DFT results

## AuAg2In in I4/mmm, neutral Ag-site vacancy, 36-atom simulation cell
DFT (r2SCAN) results
mean outward relaxation of the nearest neighbours around the defect: -0.049 Å
maximum host-atom displacement Δr_max: 0.094 Å

## SnSi2N4 in Cc, neutral Sn-site vacancy, 28-atom simulation cell
DFT (r2SCAN) results
mean outward relaxation of the nearest neighbours around the defect: -0.086 Å
maximum host-atom displacement Δr_max: 0.318 Å

## Ca3Ag3As2Sb in P31m, neutral antisite Ag on the Ca sublattice, 27-atom simulation cell
DFT (r2SCAN) results
mean outward relaxation of the nearest neighbours around the defect: -0.039 Å
maximum host-atom displacement Δr_max: 0.480 Å

## Fe3Pt4PdNi4 in Pm, neutral Ni-site vacancy (next to 4 Fe, 4 Ni, 2 Pd and 2 Pt), 24-atom simulation cell
DFT-PBEsol results
mean outward relaxation of the nearest neighbours around the defect: -0.010 Å
maximum host-atom displacement Δr_max: 0.082 Å